First-principles data

Crystal  Symmetry  Case  Theory  Result
Hf2GaN  R3m, #160  -  PET-MAD-S 1.6 (machine-learned potential)  C44 104.4 GPa; polycrystalline Poisson's ratio ν (Hill average) 0.218; polycrystalline longitudinal sound velocity 4.955 km s⁻¹; transverse elastic wave velocity in the polycrystal 2.977 km s⁻¹; Debye temperature from elastic constants 393.1 K
Ti4V3C2N5  P-1, #2  neutral vacancy on the titanium sublattice (v_Ti) (site 1 of 2), relative to the pure elements, supercell of 28 atoms  PET-MAD-S 1.6 (machine-learned potential)  ΔEf 3.9 eV